α-cristobalite SiO2(101) surface with a coverage of 4.9 Cl/nm², etch step (*O)3SiCl + Cl2(g) → (*O)2SiCl2 + *OCl (Cl2 breaking the Si-O back bond), 1.63 nm² surface cell; r2SCAN+rVV10 (remark: so low a frequency is only rough); lower bound on the transition state's imaginary frequency: 156 cm-1